Calculated properties

film of tetragonal InBi(102) on cubic Ba2MgWO6(111)
functional: r²SCAN+rVV10
smallest cross-interface atomic separation: 2.15 angstrom
interface dipole potential: 1.92 eV

film of hexagonal NbN(10-10) on orthorhombic Sr2Ta2O7(010)
functional: r²SCAN+rVV10
smallest cross-interface atomic separation: 2.49 angstrom
interface dipole potential: 1.09 eV

I4/mmm TiAl3(001) on I41/amd Mg2NF(001)
functional: r²SCAN+rVV10
smallest cross-interface atomic separation: 2.08 angstrom
interface dipole potential: 2.55 eV

film of orthorhombic CrB(021) on zircon-type HfSiO4(110)
functional: r²SCAN+rVV10
smallest cross-interface atomic separation: 1.99 angstrom
interface dipole potential: -0.01 eV

Fm-3m MnSe(100) on Fd-3m C(100)
functional: r²SCAN+rVV10
smallest cross-interface atomic separation: 1.99 angstrom

film of TiSi2(010) (Cmcm) on cubic MnS(100)
functional: r²SCAN+rVV10
smallest cross-interface atomic separation: 2.42 angstrom
interface dipole potential: -0.43 eV

film of bct In(101) on cubic perovskite RbGeI3(110)
functional: r²SCAN+rVV10
smallest cross-interface atomic separation: 2.83 angstrom
interface dipole potential: -0.58 eV

film of rutile-type IrO2(101) on hexagonal CaAgAs(10-10)
functional: r²SCAN+rVV10
smallest cross-interface atomic separation: 1.98 angstrom
interface dipole potential: 1.64 eV